DFT results

[DFT-PBEsol] hexagonal Lu5Si3 [P63/mcm, #193], neutral Si vacancy (VSi), 32-atom supercell: average DOS within approximately ±0.4 eV of the Fermi level = 0.619 states/eV per atom
[N12] Ag2ZnSiS2Te2 [Fmm2]: average DOS within approximately ±0.4 eV of the Fermi level = 0.061 states/eV per atom
[hybrid DFT (HSE06)] WTiMo2Se8 [Pmm2], neutral Se vacancy (next to 2 Mo and 1 Ti), 24-atom cell (remark: doubtful: the average over energy may be far from the value at the Fermi level itself, and can even change the other way): average DOS within approximately ±0.4 eV of the Fermi level = 0.125 states/eV per atom
[r2SCAN-L] monoclinic Nb6Mo5Ge [C2/m, #12]: average DOS within approximately ±0.4 eV of the Fermi level = 0.633 states/eV per atom